Calculated properties

## pristine Ta(110), ordered monolayer of the thiol C11H24OS (R-SH → RS* + ½ H2, R = 11-hydroxyundecyl), coverage 3.72 molecules nm⁻², 2 per surface cell
rev-vdW-DF2 results
remark: this kind of calculation missed its lab check; such changes were mostly too negative
change in work function after coating (Δφ): -2.04 eV

## P (space group Cmce, no. 64), A17 structure with a shortest and b longest, pulled along [100], remaining stresses zero
r²SCAN+rVV10 results
remark: past the first instability in r2SCAN+rVV10
lowest normal-mode frequency of a small supercell at tensile strain ε = 22.5% (centre-of-mass translations omitted, negative for an unstable mode): -3.59 THz

## β-ZrF4(100) slab with one ZrF4 unit added, ligand transfer F* + AlCl(CH3)2 → CH3* + AlFCl(CH3), which hands CH3 to the added Zr atom (originally bonded to 6 F), cell area 1.54 nm²
ωB97M-V//r²SCAN+rVV10 results
remark: r2SCAN+rVV10 missed its lab check on barriers; a higher saddle may lie on the way; a lower path may exist; a surface atom is also pulled from its site
intrinsic activation energy (relative to the adsorbed reactant): 1.11 eV
TS energy relative to separated reactants: -0.51 eV
E_a,rev (from the adsorbed products): 0.89 eV

## SnS2 (space group P-3m1), cleavage on the (0001) plane, 1T polytype, cut between atomic planes 3.03 Å apart, with S outermost on both sides
rev-vdW-DF2 on rescaled r²SCAN+rVV10 geometries results
remark: not checked against measurements
relaxed work of separation W_sep in the 1×1 surface cell (both surfaces combined): 0.283 J/m2
unrelaxed work of separation (both surfaces combined): 0.283 J/m2
ideal cleavage strength (rigid separation, estimated at the r2SCAN+rVV10 peak-stress opening): 1.33 GPa

## monoclinic Ga2O3, substitutional Hg on the Ga site (Hg_Ga), charge +1, spin 1, on the Ga site with 6 O at a mean 2.00 Å, about Cs symmetry, nucleus: O with 2 Ga at 1.86 to 1.97 Å and 1 Hg at 2.15 Å, 2.15 Å from the atom with the most spin, mean of 2 alike
HSE results
¹⁷O isotropic hyperfine coupling constant: -23.0 MHz
A_dip(¹⁷O) (A∥ = A_iso + 2A_dip): -27.7 MHz
quadrupolar coupling constant χ of oxygen-17: 7.72 MHz
quadrupole asymmetry parameter: 0.88
spin density integrated over the atom's Voronoi cell: 0.328 electrons
s-orbital spin population in the atom's PAW sphere: 0.008 electrons

## Al6Re (space group Cmcm), off-center Cl on Al's site, the 8e Al site
RPBE results
remark: not checked against measurements; a lower pair with a displaced host atom isn't counted
E_f − E_f,min for Cl sites, Al-rich limit bounded by zero native defect formation energy: 1.52 eV
E_f − E_f,min for Cl sites, Re-rich limit bounded by zero native defect formation energy: 0.31 eV
formation energy relative to the most stable Cl site, at the midpoint of the chemical potential range: 0.52 eV

## the aqueous cleavage of the Si-O bond of Si(CH2CH2CF3)(CH3)2-OSiH3 (a cluster model of a silylated oxide or low-k film) by H3PO4, 3 further explicit waters, etchant at 1 mol/L, direct path with no adduct
ωB97M-V/SMD//B3LYP-D4 results
remark: this method missed its lab check
electronic complexation energy (reactant complex minus separated reactants): -43.0 kJ/mol
electronic energy of the transition state relative to the separated reactants (Si-O forms, Si-O breaks and 3 H transfers): 40.1 kJ/mol
ΔE_el(separated reactants → product complex): -48.1 kJ/mol

## (2×1) Ge(100) with one bromine atom chemisorbed on each atom of the surface dimers, etch step (*Ge)GeBr3 + HBr(g) → *GeH + GeBr4(g) (HBr breaking the last Ge-Ge back bond; once the site has reacted with 2 Br2), in-plane cell area of 1.28 nm²
HSE06-D3(BJ)//r²SCAN+rVV10 with a ωB97M-V cluster correction results
remark: r2SCAN+rVV10 missed its lab check on barriers; a barrierless path may exist; a higher saddle may lie on the way; includes the strain of a crowded layer; other bonds change too; the saddle covers only a later part of the step
activation energy barrier with the start of the path taken as zero: 1.12 eV
barrier height relative to the separated reactants: 0.07 eV

## RhCl(CO)2 on O-precovered Rh(211) (7.5 O/nm²), A = 1.07 nm²
rev-vdW-DF2 results
remark: this method missed its lab check on clean surfaces; the layer rearranges into a higher form than its reference, and a lower one may exist; an adsorbed state may be short-lived; it may split as it lands
E_ads − E_ads(clean surface), positive if weaker: 1.54 eV

## the gas-phase dissociative ionization e⁻ + Hf(NMe2)4 → Hf(NMe2)3 + NMe2⁺ (rearranged) + 2 e⁻
ωB97M-V//ωB97X-D3(BJ) results
remark: not checked against measurements
thermodynamic threshold energy at 0 K: 9.91 eV

## bare Ir(111), ordered monolayer of the amine C18H39N (R-NH2 → RNH2*, R = octadecyl), 5.24 molecules per nm², 1 per cell
r²SCAN+rVV10 on rev-vdW-DF2 geometries results
remark: not checked against measurements; a thicker slab probably binds a little more strongly
monolayer formation energy per molecule from the uncoated substrate and the vapor (negative values favorable): -2.45 eV

## amorphous In-Zn mixed oxide with a molar In-to-Zn ratio of 1:2, O atom (bonded to 1 In and 3 Zn; 2.71 Å from the defect) at interstitial H (charge +1; as a hydroxyl; nearest metals Zn at 2.5 Å, In at 2.6 Å, Zn at 2.6 Å, Zn at 2.6 Å and In at 3.0 Å)
r²SCAN results
remark: such values missed their lab check; a learned potential made the glass; includes a lasting rearrangement of the glass
C_Q(¹⁷O): 3.19 MHz
η (EFG): 0.69

## interstitial Si inside the layer in free-standing monolayer WSi2N4
r²SCAN+rVV10 results
remark: such values missed their lab check
(2+/1+) CTL above the VBM: -0.58 eV
(2+/1+) CTL below the CBM: 2.82 eV
(+2/+1) charge transition level relative to the vacuum level: -5.79 eV

## reaction of F⁻(aq) with the low-k SiOCH model cluster Si(CH3)F2-OSiH3 that breaks the Si–O bond, 3 additional explicit water molecules, 1 M etchant, associative mechanism
ωB97M-V/SMD//B3LYP-D4 results
remark: this method missed its lab check; rough, as its top isn't a saddle
largest free energy barrier at 25 °C measured from the reactants or any preceding minimum: 75.9 kJ/mol
lg(k/s⁻¹) per bond from Eyring theory at 25 °C and c(etchant) = 1 mol/L: -0.5
log_10 of the per-bond second-order Eyring rate constant (M⁻¹ s⁻¹) at 25 °C in the dilute limit: -0.5

## orthorhombic Pca2_1 Hf0.5Zr0.5O2 with Al and Gd on 6.25% and 6.25% of the cation sites and compensating V_O on 3.12% of the O sites, stress-free, one Hf14Zr14Al2Gd2O62 SQS, most favourable unconstrained ferroelectric reversal path identified in a cell of 32 f.u.
r²SCAN+rVV10 results
remark: not checked against measurements
polarization switching barrier: 46.7 meV per formula unit

## solute Pd at the Mo(110)/bcc-Ta(110) CSL heterointerface, areal solute density 1/0.63 nm⁻², commensurate 9:8 surface cells, θ = 19.5°, ε(Ta) = 1.1%, 1.1%
RPBE results
remark: the same calculation in r2SCAN missed its lab check; an idealized interface, with no sites tried inside the Ta; an atom of the conductor has entered the other material
solute-induced change in the work of separation per solute atom in the Rice-Wang model, solute on the Ta side after fracture (negative = embrittling): -1.99 eV

## AlH(CH3) adsorbed on Al-terminated RuAl(100) precovered with 2.5 ethylcyclopentadienyl (EtCp) per nm², A = 1.61 nm²
optB88-vdW//rev-vdW-DF2 results
remark: the same calculation in rev-vdW-DF2 missed its lab check on clean surfaces; the layer rearranges into a higher form than its reference, and a lower one may exist; the search may have missed a lower arrangement of the layer; the clean surface's cell may differ in width
E_ads − E_ads(clean surface), positive if weaker: 0.17 eV

## HfZrO4 (space group Pc, no. 7), substitutional C on the O site adjacent to substitutional C on the O site (C_O–C_O), polar orthorhombic phase, Hf and Zr in alternate (001) planes, charge -1, spin 1/2, on the O site with 2 Hf and 2 Zr at a mean 2.19 Å and the O site with 2 Hf and 2 Zr at a mean 2.19 Å, about C1 symmetry, nucleus: C with 1 C at 1.46 Å, 2 Zr at 2.19 to 2.21 Å and 2 Hf at 2.33 to 2.56 Å, part of the defect and with the most spin
HSE results
remark: this charge is never the stable one
¹³C Fermi contact term a: 26.6 MHz
dipolar part of the ¹³C hyperfine interaction, (A∥ − A_iso)/2: 36.3 MHz
spin density integrated over the atom's Voronoi cell: 0.401 electrons
s-orbital spin population in the atom's PAW sphere: 0.010 electrons
integrated p spin density inside the atomic PAW sphere: 0.194 electrons

## amorphous HfO2 with a surface OH density of 6.7 nm⁻², band of the O-H stretch of weakly hydrogen-bonded OH bonded to two Hf (the higher in wavenumber of 2 such; 2 modes per cell) at the reacting site after the step O-H* + HfCl4 → O-HfCl3* + HCl, simulation cell of 1.2 nm²
r²SCAN+rVV10 results
remark: not checked against measurements; one small patch, and a learned potential made the glass; the product may have lower forms
absolute IR intensity A per cell (E-field perpendicular to the surface): 58 km/mol

## MgZnSe2 (space group P-4m2, no. 115), Si interstitial defect (Si_i), alloy with ordered site occupancies
DD-RSH-CAM results
remark: a lower state may be missing; the guest may have taken a host atom's site; this method missed its lab check
(4+/2+) CTL above the VBM: 1.23 eV
(4+/2+) CTL below the CBM: 2.52 eV

## m-ZrO2, C interstitial defect (C_i), net magnetization 1 μB (q = +3), 0 μB (q = +2), metastable geometry for q = +2
r²SCAN results
remark: one charge is never the lowest (negative U); such values missed their lab check
FWHM at 0 K of the luminescence from electron capture by a centre of charge +3: 0.58 eV

## regular Si–Si bond with a single additional H atom, near the SiO2/unstrained Si0.5Ge0.5(001) interface, at a depth of 0.7 Å in the Si0.5Ge0.5 from interface 2
r²SCAN results
remark: one site in one model; a metastable level in HSE06; the same calculation in HSE06 missed its lab check
thermodynamic charge transition level ε(+1/0) referenced to the Si0.5Ge0.5 valence band maximum: 0.29 eV

## NiF2(110) facet, reaction Ni* + PMe3(g) → Ni(PMe3)* at a top Ni atom (originally bonded to 5 F), cell area 1.20 nm²
RPBE//r²SCAN+rVV10 results
remark: not checked against measurements
energy change on ligand uptake: -1.09 eV

## wet-etch step in which H3PO4 and H3O⁺ in water jointly break the Si-O bond of the SiO2 cluster model Si(OSiH3)2(OH)-OH, 3 extra explicit H2O, [preassociated etchant] = 1 M, associative mechanism
ωB97M-V/C-PCM//B3LYP-D4 results
remark: this method missed its lab check
largest free energy barrier at 25 °C measured from the reactants or any preceding minimum: 66.5 kJ/mol
lg(k/s⁻¹) per bond from Eyring theory at 25 °C and c(preassociated etchant) = 1 mol/L: 1.1

## Ti solute at the fcc Al Σ3 (111)[1-10] STGB (coherent twin), 1.21 solute atoms/nm²
r²SCAN results
remark: this method missed its lab check; the solute's site lies off the boundary plane
E_seg at the most stable site (reference: most stable site in bulk Al, negative = bound): 0.00 eV

## free-standing ZrO2 slab (parent phase: polar orthorhombic Pca21, orientation: (001), cation layers: 6), polar axis c, 1×2 cell, 2 OH⁻ on the positive face and 2 H⁺ on the negative face, doped with 1 La for Zr plus 1 interstitial H per 53 Å² cell, dopants in the outermost cation layer at the negative face
r²SCAN+rVV10 results
remark: this method missed its lab check; includes a rearrangement of a face with the dopants in the middle
relative energy of La at this site vs. the film center (negative if more stable here): -1.946 eV per La

## amorphous oxide with a metal composition of In:Ga:Zn = 3:1:2, O atom (bonded to 2 In and 1 Ga; 2.58 Å from the defect) at an O vacancy with one H 4.4 Å away (charge -1; as H on metal; the missing O was bonded to 3 In; the metals nearest to the vacant site are In at 1.5 Å, In at 2.2 Å, Ga at 2.5 Å, In at 2.7 Å and In at 3.5 Å)
LAK on r²SCAN geometries results
remark: such values missed their lab check; a learned potential made the glass; it may ionize in a larger cell; metals trap two of the electrons, and in HSE06 such forms are almost never as stable as charge +1; includes a lasting rearrangement of the glass
C_Q(¹⁷O): 5.83 MHz

## Si–F bond-breaking reaction of Si(OH)3-F with water in the aqueous phase, 6 additional explicit water molecules, pure water, associative mechanism
ωB97M-V/C-PCM//B3LYP-D4 results
remark: this method missed its lab check
reactant-complex free energy at 25 °C, referenced to the free reactants: 1.8 kJ/mol
ΔG_TS1 relative to the sum of the isolated reactants (Si–O bond making, T = 25 °C): 36.9 kJ/mol
Gibbs free energy at 25 °C of adduct intermediate Int1 referenced to the infinitely separated reactants: 32.8 kJ/mol
relative Gibbs energy of the adduct INT2 (25 °C, separated reactants as zero): 53.3 kJ/mol
Gibbs free energy of TS3 (Si-F bond cleavage) relative to the separated reactants at 25 °C: 72.8 kJ/mol
Gibbs free energy of the product complex relative to the separated reactants at 25 °C: 32.1 kJ/mol

## Si3H8* scission to SiH3SiHSiH3* + H* over Ni-terminated δ-phase Ni2Si (100) (lattice axes b < a < c) carrying 2.9 preadsorbed CH2CHCH2 per nm², A = 1.05 nm²
harmonic transition-state theory on r²SCAN+rVV10//rev-vdW-DF2 results
remark: the same calculation in rev-vdW-DF2 missed its lab check on clean surfaces' barriers; the layer rearranges into a higher form than its reference, and a lower one may exist; an adsorbate has partly split; an adsorbed state may be short-lived
log10 of the reverse reaction rate per site in s⁻¹ at unit coverages and 300 °C: 9.9

## NbC (space group Fm-3m), Mn migration by the vacancy mechanism, on Nb's site, paired with a vacancy of Nb
r²SCAN results
Q_B(Mn, TS) from Bader charge analysis: 1.10 e
transition-state manganese magnetic moment: 2.69 μ_B
relaxation volume at the saddle point: 1.8 Å3
shortest Mn-C interatomic distance at the saddle point: 1.96 Å

## CuCl2(001), reaction Cu* + Cl* + Hacnac(g) → Cu(acnac)* + HCl(g) (acnac = 4-iminopent-2-en-2-olate) at a top Cu atom (originally bonded to 4 Cl), 1.67 nm² cell
r²SCAN+rVV10 results
remark: not checked against measurements; a lower magnetic state may exist
energy change on ligand uptake: 0.96 eV

## C dangling bond (backed by three Si) with added OH near the interface of Al2O3 on 4H-SiC(0001), 1.0 Å into the 4H-SiC from its (000-1) carbon-face interface with Al2O3 (interface 2)
HSE results
remark: one site in one model; its depth differs with its charge
net spin moment of the cell at charge 0: 0.00 μ_B